Compound & Symmetry & System & Functional & Remark & Unpaired electrons (charge +1) & Unpaired electrons (charge 0) \\
\hline
BaLa$_{2}$O$_{7}$Sc$_{2}$ & P4$_{2}$/mnm, tetragonal & La on the Ba site ($\mathrm{La_{Ba}}$) & r²SCAN with HSE06 band edges & further charges may be stable & 0.00 & 1 \\